Computed values

unsupported (010) nanosheet comprising 6 cationic layers of m-HfO₂ (P21/c), double-sided HF adsorption, 1 per side per 26 Å² cell | r2SCAN on r2SCAN+rVV10 geometries (remark: not checked against measurements) | surface formation energy (mean of both faces, relative to the crystal and free HF at 0 K) 0.35 J m⁻² | excess energy over the bulk monoclinic (P21/c) polymorph and free HF molecules at 0 K 95.2 meV per cation | E_ads per HF on the clean slab (negative if exothermic) -2.000 eV
isolated slab with 8 metal-atom layers built from bulk P42/nmc ZrO₂ in the (100) orientation, orientation given for a 3.6 × 3.6 × 5.2 Å bulk cell, excess oxygen bound as peroxide, 1 O per 37 Å² cell on each surface | LDA on r2SCAN+rVV10 geometries (remark: not checked against measurements; it may have no barrier to the lower form; only metastable) | surface formation energy (mean of both faces, relative to the crystal and free O2 at 0 K) 1.55 J m⁻² | excess energy over the bulk monoclinic (P21/c) polymorph and free O₂ molecules at 0 K 508.3 meV per cation | magnitude of the vacuum-level offset between the two faces 0.00 eV
isolated slab with 5 metal-atom layers built from bulk P42/nmc Hf₀.₅Zr₀.₅O₂ in the (101) orientation, uncapped, 2×1 surface supercell, Hf and Zr each occupying every other cation plane, face indexed on a 3.6 × 3.6 × 5.2 Å lattice | LDA on r2SCAN+rVV10 geometries (remark: not checked against measurements) | surface formation energy (mean of both faces) 1.44 J m⁻² | energy with respect to the bulk monoclinic (P21/c) phase 490.6 meV per cation | relative energy of the parent bulk polymorph, referenced to bulk monoclinic P21/c 84.7 meV per cation | magnitude of the vacuum-level offset between the two faces 0.01 eV